Task: estimate the rev-vdW-DF2 result for H elimination from adsorbed cyclo[CCHCHCHCH] to adsorbed cyclo[CCCHCHCH] plus adsorbed H on the Al-terminated Al$_3$Ta(110) surface.
Answer: carbon-hydrogen distance in the activated complex (bond being broken) 1.69 angstrom, absolute value of the transition-state imaginary frequency, frozen slab 705 1/cm, net Bader charge of the adsorbate at the transition state -2.43 e and E$_{ZPE}$(TS) − E$_{ZPE}$(IS) -0.19 eV

Q: What does r2SCAN meta-GGA give for substitutional Sn complexed with a native Si interstitial in diamond cubic silicon in Fd$\bar{3}$m (net magnetization 0 μB (q = +2), 1 μB (q = +1)) (remark: one charge is never the lowest (negative U))?
A: The mass-weighted atomic displacement between the relaxed +2 and +1 charge states is 2.48 amu^½ Å and the maximum atomic displacement between charge states +2 and +1 is 0.40 angstrom.

Q: What does transition-state theory on optB88-vdW//r2SCAN+rVV10 give for the reaction GeH4 → GeH3* + H* (with the H going to the surface's O, opening one of the surface's Si-O bonds) on methylated amorphous SiO$_2$ with 2.8 Si-CH$_3$/nm² and 1.4 OH/nm² (model of SiOCH) (1.45 nm² surface unit cell, gas-phase pressure of 10 Pa) (remark: r2SCAN+rVV10 missed its lab check on sticking probabilities; a lower path may exist; one patch of a glass that a learned potential made; the slab may have a lower form; with estimated vibrations)?
A: The log10 of the first-order rate constant for reaction of the adsorbed species, in s⁻¹, at 250 °C is -15.1.

Q: What does DD-r2SCAN give for an Y-for-Ga substitution complexed with a Ga monovacancy in zinc blende gallium arsenide in F$\bar{4}$3m (most stable configuration on the diffusion path) (remark: the same calculation in r2SCAN missed its lab check)?
A: The relaxation volume ΔV$_{rel}$ of the -3 charge state, Fermi energy at the valence band edge is 3.0 Å3 and the relaxation volume (charge state -3, electron reservoir at the CBM) is -51.8 Å3.

Q: What does r2SCAN+rVV10 give for wurtzite Zn0.67Mg0.33O with In on 8.33% of the cation sites and compensating vacancies on 4.17% of the cation sites (stress-free, one quasi-random Zn26Mg16In4O48 cell, single domain)?
A: The e33^clamped-ion is -0.29 C m⁻², the internal-relaxation part of the piezoelectric stress coefficient e33 is 2.86 C m⁻² and the clamped-ion elastic constant C33 is 250 GPa.

Task: estimate the B2GP-PLYP-D3(BJ)//ωB97X-D3(BJ) result for gaseous Ta(NtBu)(NEtMe)2 (name: (tert-butylimido)bis(ethylmethylamido)tantalum) (remark: not checked against measurements).
Answer: first vertical ionization energy 6.13 eV, ionization energy (adiabatic, cation rearranged) 5.41 eV, vertical electron affinity 0.43 eV, electron affinity E(optimized neutral) − E(optimized anion) 0.54 eV and vertical photodetachment energy of the anion 0.56 eV

Q: What does transition-state theory on r2SCAN+rVV10 give for the reaction N-H* + HfCl4 → N-HfCl3* + HCl at a full inhibitor layer of trichloro(propyl)silane (bound by Si(nPr)Cl3 + H* → SiC3H7Cl2* + HCl; 2.6 per nm²), less one molecule per cell, on amorphous Si3N4 with 4.3 NH2 and 4.3 NH per nm² (1.16 nm² cell, gas at 10 Pa) (remark: not checked against measurements; an unconfirmed saddle; its edge-sharing tetrahedra may be unusually reactive; one patch of a glass that a learned potential made; the slab has a lower form; with estimated vibrations)?
A: The lg(A/s⁻¹) for the forward reaction of the adsorbed reactant, T = 250 °C is 13.1 and the log10 of the first-order rate constant for reaction of the adsorbed species, in s⁻¹, at 250 °C is -1.9.

Task: estimate the scalar-relativistic r2SCAN result for an isolated pair of neutral S and Ge atoms (lowest electronic state found, spin-unrestricted).
Answer: 2M_S at R = 1.8 Å 0.00

Q: What does r2SCAN+rVV10 give for initially clean Ge(100)-p(2×2) with buckled dimers after adsorption of 3.1 O atoms per nm² (lateral cell area of 1.28 nm²) (remark: a rebuilt layer, which a real surface needn't reach; this method missed its lab check on level shifts)?
A: The ΔE$_{vac}$ vs. the unmodified surface (referenced to the potential deep in the slab) is 0.09 eV.

Q: What does CCSD(T)//ωB97X-D3(BJ) give for the gas-phase dissociative electron attachment e⁻ + SnCl(OMe) → SnCl⁻ + OCH3 (remark: not checked against measurements)?
A: The minimum energy thermochemically required for the reaction at 0 K is 2.17 eV.

Task: estimate the HSE06 hybrid DFT result for a near-interface Si dangling bond with three Si back-bonds at SiO$_2$/Si(001) in model 3 (0.8 Å into the Si from interface 2, total charge +1, reaction: Si-H + H in a bond of the channel → bare Si + H2) (remark: one path at one site in one model; the H2 is bound to the site; this method missed its lab check).
Answer: activation energy of the reverse reaction 0.37 eV

Task: estimate the r2SCAN meta-GGA result for the (010) surface of HfSi2 in Cmcm (C49 structure, axes c < a < b, 21.9 Å slab, with a stepped cut in a cell of 3.64 × 7.31 Å, on one of the slab's two faces, for the Si atom 2.31 Å below the outermost atom).
Answer: net Bader charge -1.19 e and d$_{min}$(Si-Si) 2.311 angstrom

Task: estimate the r2SCAN with HSE06 band edges result for a Bi-for-Hf substitution in tetragonal hafnium oxide (remark: spin-orbit coupling matters here, and is left out; the host's gap may be too narrow; this method missed its lab check).
Answer: (+1/-1) thermodynamic transition level above the valence band edge 2.05 eV and (+1/-1) thermodynamic transition level below the conduction band edge 4.32 eV

Task: estimate the ωB97M-V//ωB97X-D3(BJ) result for gaseous AlMe2(O2CH) (name: (formato)dimethylaluminium) (remark: not checked against measurements; the ion is at best metastable).
Answer: electron affinity E(optimized neutral) − E(optimized anion) -0.19 eV and vertical photodetachment energy of the anion 1.35 eV

Task: estimate the rev-vdW-DF2 result for Ti(CH3NCH2)(N(CH3)2)3 adsorbed on Si-terminated C49-TiSi2(021) (axes a < c < b) (remark: this method missed its lab check).
Answer: formation energy relative to Ti(s), CH$_4$(g), NH$_3$(g) and H$_2$(g) 3.80 eV

Q: What does PBEsol + Boltzmann transport give for Re$_3$N in P$\bar{6}$m2 (remark: the same calculation in r2SCAN missed its lab check)?
A: The ρ$_a$(295 K), phonon-limited is 15.6 μΩ-cm, the electron-phonon resistivity at 295 K along [001] is 9.61 μΩ-cm and the average electrical resistivity over crystal directions at 295 K, phonon scattering only is 12.9 μΩ-cm.